Simulation summary

[DFT-r2SCAN] Zn2SnO4 (P4122):Ga_Zn 12.5%, 3.1×10²¹ cm⁻³, ordered array of neutral impurities, 6 nearest-neighbor O, pure host's r2SCAN lattice, local symmetry 2, spin-orbit coupling neglected (remark: not checked against measurements; another form is close in energy, and other methods may prefer it): Fermi energy EF above the conduction-band minimum (CBM) = 1.925 eV
[PBEsol on r²SCAN geometries] NbSi2 [P6222, no. 180], Os diffusion via vacancies, substitutional on the Nb site, paired with V_Nb (remark: the same calculation in r2SCAN missed its lab check; an upper bound): activation energy of diffusion at a fixed vacancy concentration = 4.83 eV
[LAK on r²SCAN geometries] amorphous In-Zn oxide (In:Zn = 1:5), Zn atom (neighbours O at 1.95, 1.97 and 1.98 Å; H at 1.66 Å; nearest metal Zn at 2.92 Å; 1.66 Å from the defect) at an O vacancy with one H 2.6 Å away (charge +1; as H on metal; the missing O was bonded to 1 In and 3 Zn; the metals nearest to the vacant site are Zn at 2.4 Å, Zn at 2.6 Å, Zn at 2.7 Å, In at 2.9 Å and Zn at 3.1 Å) (remark: such values missed their lab check; a learned potential made the glass; includes a lasting rearrangement of the glass): ⁶⁷Zn quadrupolar coupling constant C_Q = 13.4 MHz, η (EFG) = 0.81
[transition-state theory on RPBE with PBEsol's prefactor] one Mo atom adsorbed on two Ag monolayers grown pseudomorphically on Pt(111) (remark: not checked against measurements; the added element's arrangement is assumed; only a scale, as the barrier is under 3 kT): k_hop per path along the easiest direction (T = 25 °C) = 1e+12 s⁻¹, k_hop per path along the easiest direction (T = 100 °C) = 1.1e+12 s⁻¹, k_hop per path along the easiest direction (T = 250 °C) = 1.2e+12 s⁻¹, k_hop per path along the easiest direction (T = 400 °C) = 1.2e+12 s⁻¹
[DFT-r2SCAN] an O vacancy with added H near the interface of amorphous Al2O3 on β-Ga2O3(-201), 1.4 Å into the amorphous Al2O3 from interface 1 (remark: one site in one model; shallow levels aren't counted; the passivant doesn't stay bonded at the defect; its depth differs with its charge): stable charge state at EF = VBM of β-Ga2O3 = 3 e, stable defect charge with Fermi energy at the conduction band bottom of β-Ga2O3 = 1 e
[DFT-r2SCAN] RuSi [Pm-3m], Cd on Si's site (remark: not checked against measurements; may not be converged with the cell's size): solution energy of Cd relative to bulk Cd and bulk Si = 1.94 eV
[DFT-r2SCAN] monoclinic HfO2 [P21/c, no. 14], N–Ti complex (N_i–Ti_Hf), defect charge of +3: Bader charge of one O atom 1.8 Å from the defect center = -1.20 e, Bader charge of one O atom 2.0 Å from the defect center = -1.20 e, QTAIM charge on one O atom 2.1 Å away from the defect center (3rd highest of the 3 different values there) = -1.29 e, Bader charge of one O atom 2.1 Å from the defect center (2nd highest of 3 distinct values at that distance) = -0.88 e, Bader atomic charge of a single oxygen atom located 2.1 Å from the centre of the defect, ranked highest by value of 3 types at that distance = -0.82 e, Bader charge of one O atom 2.3 Å from the defect center = -0.88 e
[ωB97M-V/SMD//B3LYP-D4] H3O⁺-promoted acid hydrolysis of the Si-Br bond of the halogen-etched Si model cluster Si(SiH3)3-Br in water, microsolvated by 3 extra waters, 1 mol/L etchant, associative route (remark: this method missed its lab check; no saddle was found, so a constrained structure stands in for it; probably too high, as the hydronium must stay beside the bond): electronic energy of TS2 (Si-Br bond cleavage and H transfer) relative to the separated reactants = 18.1 kJ mol⁻¹
[r²SCAN+rVV10] Pca2₁ HfO2 with 6.25% La on cation sites, compensated by vacancies on 1.56% of O sites, Hf30La2O63 SQS (one configuration), (111) film strained biaxially by 0%, collective polarization reversal with role reversal of polar and spacer layers: mean displacement of the anion sublattice relative to the cation sublattice = 0.522 angstrom, mean effective charge of an anion over its switching displacement = -1.94 e
[r²SCAN on HSE06 geometries] ZrHfO4 [Pc, no. 7], vacancy–W complex (VO–WHf), polar orthorhombic phase, Hf and Zr in alternate (001) planes, charge 0, spin 1, on the O site with 2 Hf and 2 Zr at a mean 2.19 Å, about C1 symmetry, nucleus: O with 1 Hf at 2.14 Å, 2 Zr at 2.15 to 2.21 Å and 1 W at 2.17 Å, 2.17 Å from the atom with the most spin: e²qQ/h for ¹⁷O = -2.95 MHz, net unpaired spin inside the atomic Voronoi polyhedron = 0.057 electrons
[LAK on r²SCAN geometries] non-crystalline In–Ga–Zn oxide with [In]:[Ga]:[Zn] = 10:1:1, In atom (bonded to 6 O; 3.56 Å from the defect) at an O vacancy holding two H (charge +2; as one H on metal and a hydroxyl; the missing O was bonded to 2 In and 1 Ga; nearest metals Ga at 1.8 Å, In at 2.0 Å, In at 2.3 Å, In at 3.2 Å and In at 3.5 Å) (remark: such values missed their lab check, which had only other elements; a learned potential made the glass): C_Q (e²qQ/h) of ¹¹⁵In = 156 MHz
[r²SCAN+rVV10] HBr-modified α-MoO3(010) (5.4 molecules/nm² adsorbed on the bare surface), lateral cell area of 1.29 nm² (remark: a rebuilt layer, which a real surface needn't reach; the slab may be too thin): mean net atomic charge (Bader) of added H with 1 O neighbors = 0.66 e, d(H-O), mean for added H bonded to 1 O = 1.004 angstrom